First-principles data

According to r²SCAN and r²SCAN+rVV10, BaHBr in P4/nmm has a max. polar LO freq. of 970 cm⁻¹.
At the DFT (r2SCAN) level, Ba2SrSi6O12N2 in P-3 shows a max. polar LO freq. of 1138 cm⁻¹.